Simulation summary

orthorhombic SnSi₂CGe₂ [Imm2], (010) face, 3.8 Å film
functional: PBEsol
specific surface energy: 0.80 J/m2

orthorhombic iron diselenide, (010) face, 17.4 Å film
functional: PET-OMat-S (machine-learned potential)
specific surface energy: 0.83 J/m2

orthorhombic palladium monosilicide, (100) face, 11.1 Å film
functional: r2SCAN
remark: doubtful: it includes the strain energy of another functional's geometry
specific surface energy: 1.66 J/m2

tetragonal potassium bismuth sulfide [P4/mmm], (110) face, 8.9 Å film
functional: SevenNet-0 (machine-learned potential)
specific surface energy: 0.01 J/m2

InGaN2 [R-3m], (11-20) surface, 6.3 Å film
functional: PBEsol
specific surface energy: 1.45 J/m2

SnGeSeTe [R3m], (11-20) surface, 4.2 Å film
functional: MS2
remark: doubtful: it includes the strain energy of another functional's geometry
specific surface energy: 0.24 J/m2

L12 PdAu3 [Pm-3m], (111) surface, 4.7 Å film
functional: PBE
remark: doubtful: the reference from which the result counts may be unsound
specific surface energy: 0.92 J/m2

α-zirconium monosilicide [Pnma], (100) face, 3.5 Å film
functional: r2SCAN
remark: doubtful: it includes the strain energy of another functional's geometry
specific surface energy: 2.43 J/m2

cubic nickel disilicide [Fm3̄m], (110) face, 5.7 Å film
functional: PBEsol
specific surface energy: 1.50 J/m2

hexagonal ZrMoN₂ [P6̄m2], (112̄0) face, 7.4 Å film
functional: PET-OMAD-S (machine-learned potential)
specific surface energy: 1.81 J/m2

geikielite (MgTiO3) [R-3], (0001) surface, 4.6 Å film
functional: PBEsol
specific surface energy: 1.18 J/m2

B1 ytterbium monotelluride, (001) face, 12.5 Å film
functional: r2SCAN
specific surface energy: 0.42 J/m2

C49-titanium disilicide, (001) face, 3.6 Å film
functional: PET-MAD-S 1.6 (machine-learned potential)
specific surface energy: 1.76 J/m2

tetragonal PtHgPb₄ [I422], (100) face, 11.3 Å film
functional: r2SCAN
remark: doubtful: it includes the strain energy of another functional's geometry
specific surface energy: 0.36 J/m2

monoclinic CoNiSi₂ [P2₁], (001) face, 8.8 Å film
functional: PBEsol
specific surface energy: 1.55 J/m2

orthorhombic tantala [Cmmm], (010) face, 19.7 Å film
functional: PET-OMAD-S (machine-learned potential)
specific surface energy: 0.76 J/m2